First-principles data

Compound	Symmetry	Case	Functional	Computed E_gap [eV]
V2MoCr (110) surface	P4/mmm	6.3 Å film	r²SCAN+rVV10	0.00